Computed values

According to PBEsol, rhombohedral AgTaS3 (space group R3c) (remark: without LO-TO splitting) has a maximum zone-center phonon frequency (no LO-TO splitting) of 452 cm^-1. According to PBEsol, trigonal CdSiMoO6 (space group P312) (+2.4% uniaxial deformation along [1-100]) (remark: without LO-TO splitting) has a maximum zone-center phonon frequency (no LO-TO splitting) of 776 cm^-1.